Calculated properties

r2SCAN on HSE06 geometries run on monoclinic ZrO2, carbon on the oxygen site neighboring gallium on the zirconium site (CO–GaZr), charge +2, spin 1/2, on the O site with 3 Zr at a mean 2.09 Å, about C1 symmetry, nucleus: Zr with 7 O at 2.05 to 2.30 Å, 3.47 Å from the atom with the most spin (remark: the isotropic part lacks core polarization; in a test radical the isotropic part was over 25% off the all-electron value) finished: anisotropic component (A∥ − A_iso)/2 of the ⁹¹Zr hyperfine tensor = -1.39 MHz